Computed values

According to PBE, Ta2NbWO8 (C2/m) has a lattice parameter along the a axis of 9.960 Å, a b lattice parameter of 5.698 Å, a length of lattice vector c of 4.980 Å, a calculated density of 9.009 g/cm³, a mean nearest-neighbour distance of 2.016 Å and a ∠(a, c) of the conventional cell of 90.20 deg.